First-principles data

C1 Hf1 Te1 Zr1 [P6_3mc] by LDA => density of states within about 0.2 eV of the Fermi level 0.242 states/eV per atom
BaBe2Sb2 [I4/mmm] by EV93 => density of states within about 0.2 eV of the Fermi level 0.071 states/eV per atom
Ti2S2SeTe [P3m1] by vdW-DF3-opt2 => density of states within about 0.2 eV of the Fermi level 0.398 states/eV per atom
Au1 Li1 [P2_13], in the AuZn lattice by HSE12 => density of states within about 0.2 eV of the Fermi level 0.203 states/eV per atom